nickel monosilicide (NiSi) (Pnma), platinum at the nickel position (Pt_Ni), MnP type structure, 96-site supercell / r2SCAN (remark: so small an offset may be numerical) / displacement of Pt off the lattice site 0.03 Å